DFT results

Q: What does PBEsol ΔSCF on r²SCAN+rVV10 geometries give for a surface Al atom (bonded to 3 N, and to Cl of the adsorbate; 1.8 Å below the adsorbate-free surface's top heavy atom) beside intact adsorbed AlMe2Cl on AlN(0001) with 0.75 F per top-layer Al atom (adsorbed at a surface density of 1.00 × 10¹⁴ per cm²) (remark: its lab check passed, but had no case like this; the slab has an unscreened polarization field; the slab's own field lowers the top's lines by roughly 0.55 eV against the substrate's; its calibration, in a metal, may not carry over; at best metastable, as a reacted form is lower; a bond of the surface opens)?
A: The core-level Al 2p3/2 binding energy (from the vacuum level of the adsorbate-free surface, calibrated to one measured line) is 80.18 eV.